{"formula": "triclinic C7H14ClNS2Sn", "sg": "No. 2", "xc": "r²SCAN+rVV10", "effective hole mass 4° away from the [110] direction [m_0]": 8.7, "effective hole mass 28° away from the [1−10] direction [m_0]": 25}